Computed values

Q: What does rev-vdW-DF2 give for a parallel bilayer of CdCl2 on SnSe2 in AbC BcA stacking (sites lettered from the bottom, anions in capitals, strained to a common lattice) (remark: not checked against measurements)?
A: The computed E_gap is 0.7 eV.

Q: What does PBEsol give for Nd/Ta co-substituted anatase TiO2 with 1 Nd and 1 Ta on the Ti sublattice per 16 f.u. (energetically most favorable arrangement found, stress-free cell (P1), referred to ideal anatase axes with a ≤ b, mechanically clamped single-domain response at 0 K) (remark: the same calculation in r2SCAN+rVV10 missed its lab check; functionals disagree on whether it's polar; seems to include a switch that may be irreversible; the cell is polar, so this may be a frozen ferroelectric's response)?
A: The differential permittivity along b averaged over fields from −1 to +1 MV/cm is 83.6, the electric-field-induced polarisation at 1 MV/cm along the stiffer of +b and −b is 4.86 μC/cm2, the stored energy density U under an electric field of 1 MV/cm in the less polarizable sense along b is 2.39 J/cm³, the field-induced polarization at 1 MV/cm along b in the softer sense is 9.76 μC/cm2 and the energy stored per unit volume in a 1 MV/cm field along the softer of the ±b directions is 2.70 J/cm³.

Q: What does r2SCAN molecular dynamics give for a recoiling N atom in trisilicon tetranitride (Si3N4) (β-Si3N4, site on a 3-fold axis, CN = 3 (Si), 182 atoms, T = 0 K, recoil along the Miller–Bravais direction [-0.96 1 -0.04 0.97], 15° from the closest bond vector, passing 0.5 Å from the Si atom 1.7 Å along the path) (remark: not checked against measurements; from the kinematics of one head-on collision with a free atom)?
A: The threshold H ion energy for any lasting displacement damage is 164 eV, the threshold He ion energy for any lasting displacement damage is 59.3 eV, the threshold B ion energy for any lasting displacement damage is 41.7 eV, the threshold F ion energy for any lasting displacement damage is 42.0 eV, the threshold Ar ion energy for any lasting displacement damage is 53.3 eV and the threshold As ion energy for any lasting displacement damage is 77.2 eV.

Q: What does r2SCAN-D4//ωB97X-D3(BJ) give for gaseous ZnCl2 (name: zinc dichloride) (remark: not checked against measurements; this method's vertical and adiabatic electronic energies are in an impossible order, so at least one is poor)?
A: The first adiabatic ionization energy is 11.25 eV.

Q: What does HSE06 give for Nb on Zr's site next to Y on Zr's site in monoclinic ZrO2 (space group P21/c) (charge -1, spin 1/2, about C1 symmetry, nucleus: Nb with 7 O at 2.01 to 2.28 Å, part of the defect and with the most spin) (remark: transition-metal guests' couplings missed their lab check; the orbital term is left out, and may be large)?
A: The dipolar ⁹³Nb hyperfine coupling T (A∥ = A_iso + 2T) is 93.4 MHz.

Q: What does HSE06 give for substitutional In on the As site near the In-terminated InAs(001) surface covered with HfO2 (8.2 Å from interface 1 toward the InAs bulk, top cation-terminated (001) InAs/HfO2 boundary, bonds to 4 In) (remark: one site in one model; one charge is only metastable; this method missed its lab check)?
A: The ε_vert(-1→-2) − E_VBM(InAs) is 1.14 eV, the E_relax after vertical transition (-1 → -2) is 0.27 eV, the ε_vert(-2→-1) − E_VBM(InAs) is 0.64 eV, the E_relax after vertical transition (-2 → -1) is 0.24 eV and the ΔQ = (Σ mi ΔR_i²)^½ between charge states -1 and -2 is 3.9 amu^½ Å.

Q: What does DD-PBE0 + transition-state theory with r2SCAN prefactors give for H_O (one H on an O site) in amorphous In-Sn-Zn oxide with In:Sn:Zn = 3:1:2 (site-averaged value) (remark: a learned potential made the glass; not checked against measurements; in r2SCAN it would probably ionise first at some sites)?
A: The log10 of the hop rate (s⁻¹) for the lowest-barrier jump of metal-bound H to form a hydroxyl, charge state +1, 100 °C is -1.7 and the log10 of the hop rate (s⁻¹) for the lowest-barrier jump of metal-bound H to form a hydroxyl, charge state +1, 250 °C is 2.5.

Task: estimate the r2SCAN+rVV10 result for C2H6 adsorbed at the a-Al2O3 surface with an F density of 7.2 per nm² (adsorbed without dissociation, 0.90/nm²) (remark: one small patch, and a learned potential made the glass; the surface is metastable, as it has a lower form).
Answer: adsorbate net charge from Bader analysis 0.02 e and adsorption-induced vacuum level shift -0.38 eV

Q: What does ωB97M-V/C-PCM//B3LYP-D4 give for the aqueous ScCl2(H2O)-OSc(OH)2(H2O) + HCl reaction (Sc–O cleavage, Sc2O3 cluster model) (+3 explicit H2O, 1 M etchant in already associated form, alternative to the lowest route found, entering ligand binds the metal first) (remark: this method missed its lab check; the metal has fewer neighbors than in many solids, so may react far more easily than its film; the metal may hold too few waters; ωB97M-V's barriers on metals are below measured ones; forms with a further bridge, which can be much lower, were left out)?
A: The Δ‡G at 25 °C (greatest increase from the reactants or any preceding local minimum) is 71.3 kJ/mol.

Q: What does PBEsol give for Ti adatom on monolayer MoS2, biaxial tensile strain ε = 3%, single-adatom limit (remark: the same calculation in r2SCAN+rVV10 missed its lab check on barriers; assumes that the spin changes freely along the path; functionals disagree on its spin)?
A: The surface migration energy by the hopping mechanism, easiest direction is 0.892 eV.

Task: estimate the r2SCAN on r2SCAN+rVV10 geometries result for an N atom (bonded to N, and to O and Hf of the surface) of intact adsorbed N2O on clean monoclinic HfO2(001) surface (surface concentration Γ = 0.95 nm⁻²) (remark: the surface is metastable, as it has a lower form; less sure, as electrons probably drifted into a level that the hole pulls down).
Answer: atoms-in-molecules (AIM) charge on N with the core vacancy present and its charge counted -0.30 e and screening electrons gained by the adsorbate with the core hole (Bader count, which overstates charge transfer) 0.65

Q: What does LAK on r2SCAN geometries give for an O atom (neighbours Ga at 1.87 Å (which has 3 O), Ga at 1.88 Å (5 O), Ga at 1.98 Å (5 O); 3.06 Å from the defect) at an O vacancy (charge 0; the missing O was bonded to 3 Ga; nearest metals Ga at 1.4 Å, Ga at 1.6 Å, Ga at 2.0 Å, Zn at 3.4 Å and Ga at 3.5 Å) in non-crystalline Ga-Zn oxide of metal composition Ga:Zn = 2:1 (remark: such values missed their lab check; a learned potential made the glass)?
A: The ¹⁷O quadrupolar coupling constant C_Q is 4.57 MHz and the asymmetry ηQ of the quadrupole coupling tensor is 0.59.

Q: What does HSE06 give for La on Hf's site next to Si on Hf's site in HfSiO4 (space group I41/amd) (in its lowest form at each charge) (remark: not checked against measurements)?
A: The ΔE^f (q = -1, EF = Ev, hydrostatic, ΔV/V0 = -1.5%) is 175 meV, the ΔE^f (q = -1, EF = Ev, hydrostatic, ΔV/V0 = +1.5%) is -207 meV, the formation energy at +2% (001) biaxial strain relative to the unstrained crystal, charge state -1, Fermi level at the valence band maximum is -463 meV, the change in defect formation energy at -1% strain under uniaxial stress along [100] for charge state -1, most favorable orientation, Fermi level at the VBM is -43 meV and the change in defect formation energy at +1% strain under uniaxial stress along [100] for charge state -1, most favorable orientation, Fermi level at the VBM is -217 meV.

Task: estimate the rev-vdW-DF2 with HSE06 band edges result for substitutional Sn on the Se site in antimonselite (antimony(III) selenide) (at the 4c position, 3 × Sb at ⟨d⟩ = 2.87 Å, Δμ = 0 for every species exchanged, relative to its elemental phase) (remark: not checked against measurements).
Answer: ΔHf (EF = E_VBM + Eg/2) 1.16 eV and thermodynamically stable charge state at EF = E_VBM + Eg/2 0.00 e

Task: estimate the HSE06 result for Ti in an interstitial position in ordered AlSb0.5As0.5 (space group P-4m2, no. 115) (ordered alloy).
Answer: minimum Ti–Al interatomic distance in charge state +2 2.77 angstrom and minimum Ti–Al interatomic distance in charge state +1 2.74 angstrom

Q: What does TASK give for a Si dangling bond (backed by three O) with added S near the interface of SiO2 on Si0.75Ge0.25(001) strained to Si (3.6 Å deep in a-SiO2, measured from interface 2) (remark: one site in one model; one charge is only metastable; a lower structure may be missing; the same calculation in HSE06 missed its lab check)?
A: The thermodynamic charge-state transition energy (0/-1) from the valence band top of Si0.75Ge0.25 is -0.51 eV.

Q: What does rev-vdW-DF2//r2SCAN+rVV10 give for the reaction 1/2 Cl2(g) → Cl(surface) on Cl adsorbed on clean Si(111)-2×2 (adatom and rest-atom structure), 7.8 atoms/nm² (surface unit cell of 1.53 nm²) (remark: r2SCAN+rVV10 missed its lab check on metals; a rebuilt layer, which a real surface needn't reach)?
A: The mean reaction energy between zero coverage and this coverage is -2.50 eV and the mean energy change of the reaction on going from 5.2 nm⁻² to this coverage is -2.42 eV.

Q: What does LAK on r2SCAN+rVV10 geometries give for 2H-WS2 (space group P63/mmc) with Zr replacing 4.17% of the W atoms (7.7×10²⁰ cm⁻³) (layered bulk, periodic dopants (q = 0), undoped r2SCAN+rVV10 cell, w/o SOC) (remark: not checked against measurements; its carriers just fill a band of the ordered array, and might be free in a random alloy)?
A: The computed change in Eg with doping (host-like valence edge to host-like conduction edge) is -0.099 eV.

Task: estimate the RPBE on r2SCAN geometries result for vacancy-mediated migration of Si in vanadium mononitride (VN) (space group P-6m2, no. 187) (on the N sublattice, in a pair with one N vacancy) (remark: the same calculation in r2SCAN missed its lab check; a structure wasn't relaxed in its final electronic state; an upper bound).
Answer: activation energy for diffusion with a frozen-in vacancy concentration 2.88 eV

Q: What does PBEsol on rescaled r2SCAN geometries give for a free-standing 0.47 nm thick (01-11) film of tantalum heminitride (Ta2N) (space group P-3m1, no. 164) (6 atomic layers thick, terminated on each side by Ta 0.18 Å above the next N plane before relaxation, current in the [11-2-3] direction at 300 K) (remark: not checked against measurements; very sensitive to the Fermi level)?
A: The ballistic Landauer conductance per width is 4.13 G₀/nm, the ballistic conductance normalised to cross-sectional area is 0.686 ×10¹⁵ S/m², the conductance per unit cross section relative to bulk in the ballistic limit is 0.805 and the σ/σ_bulk in the constant relaxation time approximation with τ = τ_bulk is 0.405.

Q: What does binary-encounter-Bethe (BEB) theory on G0W0 levels//ωB97X-D3(BJ) give for gaseous NbCl5(NMe3) (name: pentachloro(trimethylamine)niobium) (remark: not checked against measurements)?
A: The maximum total electron-impact ionization cross section is 33.5 Å² and the position of the maximum in the electron ionisation cross-section is 70 eV.

Task: estimate the HSE06 on r2SCAN geometries result for bulk BP (F-43m) in which Te substitutes for 6.25% of the P (N_Te = 2.7×10²¹ cm⁻³) (periodically doped with neutral impurities, r2SCAN cell parameters from before doping, excluding SOC) (remark: this method missed its lab check).
Answer: optical effective mass m*_opt from rigidly filling the undoped host's conduction band with as many electrons 0.433 m₀ and unscreened plasma frequency ħω_p (rigid-band model of the undoped host, same electron density) 2.92 eV

Task: estimate the TASK on r2SCAN geometries result for AlAs (F-43m) at a substitutional C doping level of 6.8×10²⁰ cm⁻³ (Al-site dopant fraction x = 3.12%) (periodically doped with neutral impurities, r2SCAN cell parameters from before doping, excluding SOC) (remark: not checked against measurements).
Answer: computed ⟨E⟩ − Ev of the minority-spin impurity band in the bandgap 1.75 eV, computed bottom of the dopant-induced minority-spin band in the bandgap, referenced to the top of the valence band 1.45 eV, computed upper limit of the minority-spin band of impurity gap states above the valence-band maximum (VBM) 1.82 eV, occupied fraction of the minority-spin impurity band in the gap 4 %, C character of the minority-spin in-gap impurity band 25 % and contribution from the neighbours of C to the impurity band in the band gap (minority spin) 44 %

Q: What does LAK on r2SCAN geometries give for an O atom (bonded to 1 Ga and 3 Zn; to 1 Ga and 2 Zn without the defect; 2.70 Å from the defect) at interstitial H (charge -1; as H on metal; nearest metals Zn at 1.6 Å, Zn at 1.8 Å, Ga at 2.9 Å, Zn at 3.2 Å and Zn at 3.3 Å) in non-crystalline Ga-Zn oxide of metal composition Ga:Zn = 1:1 (remark: such values missed their lab check; a learned potential made the glass; usually not the lowest form at this charge)?
A: The ¹⁷O quadrupolar coupling constant C_Q is 2.72 MHz.

Q: What does LDA on r2SCAN+rVV10 geometries give for a free-standing (110) film of 6 cation layers cut from rutile (P42/mnm) TiO2 (2×1 cell, bare, doped with 1 N for O and 1 F for O per 38 Å² cell, dopants in the middle layers) (remark: not checked against measurements)?
A: The N incorporation energy from HF and NH3 with H2O formed is 1.420 eV per N and the absolute change in vacuum-level offset upon doping is 0.12 eV.

Task: estimate the DD-RSH-CAM result for substitutional K on the Ga site in CuAu-ordered Ga0.5Al0.5As (ordered alloy) (remark: a charge may not be stable).
Answer: zero-phonon energy for hole capture at a centre of charge -2 1.01 eV

Task: estimate the RPBE result for gold diffusion in bulk face-centered cubic rhodium (remark: the same calculation in r2SCAN missed its lab check).
Answer: Qd, including any defect formation 3.19 eV

Task: estimate the ωB97X-D3(BJ) result for the product complex of the gas-phase ligand exchange Co(Me-amd)2 + AlCl3 → Co(Me-amd)Cl + Al(Me-amd)Cl2 (quartet; Me-amd: N,N'-dimethylacetamidinate).
Answer: r_Al–N (bond formed during the reaction) 1.87 angstrom and Mayer bond index of the Al-N bond that the reaction creates 0.90

Task: estimate the r2SCAN result for rutile GeO2:Ta (P42/mnm) with Ta_Ge on 2.08% of Ge sites, 7.5×10²⁰ cm⁻³ (periodically doped with neutral impurities, r2SCAN cell parameters from before doping, excluding SOC) (remark: the same calculation in HSE06 missed its lab check; dopant states pin the Fermi level, so the carrier count is an estimate).
Answer: Fermi energy referenced to the VBM 2.972 eV and upward shift of the absorption onset energy 0.587 eV

Task: estimate the LAK on r2SCAN geometries result for GaSb (F-43m) at a substitutional C doping level of 5.5×10²⁰ cm⁻³ (Sb-site dopant fraction x = 3.12%) (periodically repeated neutral impurity, at the pure host's r2SCAN+rVV10 lattice constants, SOC not included) (remark: not checked against measurements; the conduction band edge is ill-defined).
Answer: change in energy on doping of the lowest level arising from the conduction band edge splitting -0.424 eV, spectral weight of the lowest CBM-derived level 51 %, ΔE of the second-lowest split CBM level (doped minus undoped) 0.131 eV and unfolded spectral weight of the second-lowest component of the split conduction band minimum 41 %

Q: What does r2SCAN ΔSCF give for Mg on Ga's site next to Sn on Ga's site in wurtzite GaN (space group P63mc) (charge 0, atom: Sn with 4 N at 2.01 to 2.07 Å, part of the defect) (remark: such values missed their lab check, which had only other elements)?
A: The Sn 3d core-level shift with respect to Sn_Ga in the +1 charge state is -0.48 eV, the initial-state Sn 3d binding-energy shift with respect to the Sn_Ga defect with charge +1 is -0.49 eV and the final-state contribution to the Sn 3d core-level shift relative to Sn on the Ga site in charge state +1 is 0.01 eV.

Q: What does r2SCAN give for an O atom (neighbours In at 2.14 Å (which has 5 O), In at 2.15 Å (4 O), In at 2.16 Å (4 O); 1.53 Å from the defect) at an O vacancy (charge +2; the missing O was bonded to 4 In; nearest metals In at 1.7 Å, In at 2.5 Å, In at 2.7 Å, In at 2.7 Å and Zn at 3.5 Å) in non-crystalline In-Zn oxide of metal composition In:Zn = 1:1 (remark: such values missed their lab check; a learned potential made the glass; the structure isn't a minimum in HSE06)?
A: The ¹⁷O quadrupolar coupling constant C_Q is 5.06 MHz and the asymmetry ηQ of the quadrupole coupling tensor is 0.32.